Within RPBE//rev-vdW-DF2, the NH₃* + Br* → NH₂* + HBr* reaction on the (131) facet of C54-phase TiSi₂ (Si/Ti-terminated, a < b < c) is found to have an energy barrier measured from the isolated adsorbed reactants of 2.35 eV.

the pre-reaction complex of the gas-phase protolysis RhCl₃ + (CH₃)₂NNH₂ → Rh(CH₃N(CH₃)NH)Cl₂ + HCl (singlet) was studied in ωB97X-D3(BJ), where its Hirshfeld partial charge summed over the first reactant's atoms equals -0.59 e.

the gas-phase dissociation Co(MeCp)(chd) → Co(chd) + MeCp (chd: 1,3-cyclohexadiene) was studied in ωB97M-V//ωB97X-D3(BJ) (remark: not checked against measurements; the double hybrid and the other functionals disagree; a ground state's spin is unsure), where its BDE(0 K) equals 4.18 eV.

A free-standing 0.61 nm diameter [10-10] nanowire of Ni2Al3 (space group P-3m1) (15 atoms per repeat, as Al9Ni6) was studied in PBEsol on rescaled r2SCAN geometries (remark: this method missed its lab check on elements' work functions), where its work function equals 4.26 eV.

Within LDA on PBEsol geometries, Ga randomly substituted for Al in Al₃Sc (space group Pm3̄m, No. 221) (25.0 per 100 lattice sites, or 33% of the Al sites) is found to have a N(E_F) of 0.36 states/(eV atom).

Within DFT (LDA), vacancy-compensated Y-doped Pca2₁ HfO₂, Y on 12.5% of cation sites and vacancies on 3.12% of O sites ((111) film at -2% biaxial strain, one quasi-random Hf28Y4O62 cell, single domain, axis 1 the long one and 3 along the polarization as counted from fluorite) (remark: not checked against measurements) is found to have a second-order elastic constant C44 of 79 GPa, a second-order elastic constant C55 of 79 GPa and a second-order elastic constant C66 of 111 GPa.

Within DFT-PBEsol, Ti-doped Σ5 (310)[001] symmetric tilt grain boundary in fcc Al (0.99 solute atoms per nm²) (remark: the same calculation in r2SCAN missed its lab check) is found to have a segregation energy at the most favorable segregation site, referenced to the lowest-energy bulk Al site (negative means segregation is favorable) of -0.08 eV.

A gain peak (mostly the antisymmetric C-H stretch of CH3 bonded to Si) in the infrared difference spectrum (after less before, reacting groups only, field normal to the surface, 20 cm-1 line width) of the step O-H* + SiMe3(NMe2) → O-SiMe3* + HNMe2 on β-Si₃N₄(0001) covered with OH (6.0 nm⁻²) and NH (6.0 nm⁻²) (1.5 nm² cell) was studied in r2SCAN+rVV10 (remark: not checked against measurements; the product may have lower forms), where its IR band strength gained per cell, quoted for a single line with the same peak height equals 13 km/mol.

Within RPBE//rev-vdW-DF2, CH₃CH₂I* dissociation to CH₂CH₂I* + H* on Br/Mo(110) with 5.3 Br atoms/nm² (1.12 nm² cell) (remark: the layer rearranges into a higher form than its reference, and a lower one may exist; the saddle is mainly another motion than the bond's breaking; further bonds break past the saddle; the reactant is unbound in this method, so this means little; the top lies below the separated reactants or products) is found to have a forward activation barrier from the adsorbed reactant of 0.43 eV.

An O atom (bonded to 3 Ga; 2.89 Å from the defect) (the lower in shift of 2 such) at interstitial H (charge -1; as a hydroxyl; nearest metals Ga at 2.3 Å, Zn at 2.4 Å, Ga at 2.6 Å, Ga at 3.1 Å and Zn at 3.2 Å) in amorphous Ga-Zn oxide (Ga:Zn = 5:1) was studied in DFT (r2SCAN) (remark: not checked against measurements; a learned potential made the glass; metals trap two of the electrons; without the cell's charged background, about 0.2 eV higher per unit of positive charge; with the core hole its sign may differ), where its initial-state ΔBE(O 1s) vs. the O mean in the defect-free film equals 0.15 eV and its initial-state O 1s core-level shift (CLS) from the same atom's binding energy in the pristine structure equals 0.09 eV.

surface-bound OH on the (100) facet of iridium (1.19 nm² cell) was studied in optB88-vdW//rev-vdW-DF2, where its ΔE_f per adsorbate at 0.8 nm^-2 vs. H₂O(g) and H₂(g), mean equals -0.39 eV, its ΔE_f per adsorbate at 5.0 nm^-2 vs. H₂O(g) and H₂(g), mean equals -0.55 eV, its ΔE_f per adsorbate at 6.7 nm^-2 vs. H₂O(g) and H₂(g), mean equals -0.57 eV, its ΔE_f per adsorbate at 11.8 nm^-2 vs. H₂O(g) and H₂(g), mean equals -0.30 eV, its ΔE_f per adsorbate at 13.4 nm^-2 vs. H₂O(g) and H₂(g), mean equals -0.22 eV and its ΔE_f per adsorbate at 14.3 nm^-2 vs. H₂O(g) and H₂(g), mean equals -0.10 eV.

An O atom (bonded to 2 In and 2 Zn; 3.10 Å from the defect) at an O vacancy (charge 0; the missing O was bonded to 1 In, 1 Ga and 1 Zn; nearest metals In at 1.3 Å, Ga at 1.7 Å, Zn at 3.2 Å, In at 3.4 Å and Zn at 3.5 Å) in amorphous InGaZnO_x (In/Ga/Zn molar ratio 1/2/1) was studied in DFT (r2SCAN) (remark: such values missed their lab check; a learned potential made the glass; includes a lasting rearrangement of the glass), where its oxygen-17 quadrupolar coupling C_Q equals 1.88 MHz and its asymmetry parameter of the nuclear quadrupole interaction equals 0.14.

Within HSE06-D3(BJ)//r2SCAN+rVV10, the ligand transfer O* + SO2Cl2 → O-SO2Cl* + Cl*, which hands Cl to a top Y atom (originally bonded to 5 O) on bare bixbyite-type Y₂O₃(111) (1.94 nm² cell) (remark: not checked against measurements; the ligand ends on another atom) is found to have a reaction energy ΔE = E(product) − E(separated reactants), most favorable site found of -4.74 eV.

Within ωB97X-D3(BJ), Ir(cod)Cp(g) + N₂H₄(g) → Ir(NH₂NH)(cod)(g) + CpH(g) (cod: 1,5-cyclooctadiene) is found to have an Ir-N distance (new bond, first product) of 2.01 Å, a Mayer bond index for the Ir-N bond formed in the first product of 1.26, a Hirshfeld partial charge on the Ir atom of the first product of 0.14 e, a length of the newly formed H–C bond in the second product of 1.11 Å and a BO_Mayer(H–C) of the new bond in product 2 of 0.92.

The Sn(Nb) defect in NbAl₃ (space group I4/mmm, No. 139) (rich limits set by the pure elements or spontaneous vacancies, ignoring other compounds) was studied in optB86b-vdW on r2SCAN geometries (remark: not checked against measurements), where its Sn impurity formation energy in the Nb-rich limit, referenced to bulk Sn equals 4.46 eV and its Sn impurity formation energy in the Al-rich limit, referenced to bulk Sn equals 2.78 eV.

The Co(La) defect in A-La₂O₃ (net spin 5 μB at charge +3 and 6 μB at charge +2) was studied in HISS (remark: the same atoms are lower as another defect; may be a broken-symmetry spin state; the spin is unsure; the host also self-traps holes; such values missed their lab check), where its vertical valence-band-to-defect transition energy, initial charge +3 equals 2.28 eV.

gaseous CF3CO (name: trifluoroacetyl radical) was studied in binary-encounter-Bethe (BEB) theory on G0W0 levels//ωB97X-D3(BJ) (remark: this method missed its lab check), where its maximum total EI cross section equals 7.73 Å².

Within RPBE on r2SCAN geometries, the Sc(Nb) defect in NbC (space group Fm3̄m, No. 225) (remark: not checked against measurements; the ideal crystal is unstable in this method) is found to have a dissolution energy of Sc with elemental bulk Sc and Nb as reference states of -0.66 eV.

an O vacancy holding one H in amorphous In-Zn oxide (In:Zn = 1:5) (charge +1, with H bonded to Zn at 1.62 Å, Zn at 1.71 Å, and 2.42 Å from the nearest O) was studied in DFT (r2SCAN) (remark: a learned potential made the glass; this method's wavenumbers just missed their lab check), where its highest harmonic vibrational frequency of H equals 1661 cm^-1 and its net atomic charge of H from Bader analysis equals -0.42 e.

Within HSE06 on r2SCAN geometries, the recoil ejection of H from the surface of H-terminated Si(111) (one H per surface Si) after addition of 0.9 HCl per nm² (kick along the outward normal to the H atom, which has 1 H-Si bond to the surface and is outermost, 1.15 nm² cell at 0 K) (remark: the same calculation in r2SCAN missed its lab check on differences between elements' cohesive energies) is found to have a neutral H removal energy at frozen geometry of 3.45 eV.

Within r2SCAN+rVV10//rev-vdW-DF2, the reaction Si₂H₆* → SiH₃SiH₂* + H* on Ni-terminated δ-Ni₂Si(100) (axes b < a < c) precovered with 13.4 Si per nm² (1.05 nm² cell) (remark: the same calculation in rev-vdW-DF2 missed its lab check on clean surfaces' barriers; the surface itself rearranges; it binds differently on the clean surface) is found to have a difference in gas-referenced transition-state energy between the covered and clean surfaces (covered − clean) of 3.31 eV.

Within r2SCAN-D4//rev-vdW-DF2, solid Mn(C5H5)(C3H4)(CO)2 (C3H4 has SMILES C=C=C) (molecular crystal, space group P21/c, 8 formula units per primitive cell) (remark: the same calculation in rev-vdW-DF2 missed its lab check on differences between like compounds) is found to have an E_sub (no ZPE or thermal corrections) of 84.1 kJ mol⁻¹, a sublimation enthalpy at 298 K, estimated as the static lattice energy magnitude minus 2RT of 79.2 kJ mol⁻¹ and a D4 dispersion contribution to the static sublimation energy of 48.7 kJ mol⁻¹.

N on P's site next to a vacancy of In in zinc-blende InP (space group F-43m) (charge -2, spin 1/2, about Cs symmetry, nucleus: In with 4 P at 2.55 to 2.58 Å, 2.56 Å from the atom with the most spin, mean of 2 alike) was studied in r2SCAN on HSE06 geometries (remark: the isotropic part lacks core polarization; in a test radical the isotropic part was over 25% off the all-electron value), where its indium-115 isotropic HFC constant equals -77.9 MHz and its b(¹¹⁵In) (A∥ = a + 2b) equals -1.80 MHz.

Within DFT (r2SCAN), TiAl₃ (space group I4/mmm, No. 139) (D022 structure, in tension along [110], other stresses relaxed) (remark: run without spin, though a magnetic state lies lower at the highest stress) is found to have an elastic strain energy per atom under a tensile strain of 15% of 192.8 meV per atom, an elastic strain energy per atom under a tensile strain of 17.5% of 241.7 meV per atom and an elastic strain energy per atom under a tensile strain of 20% of 289.9 meV per atom.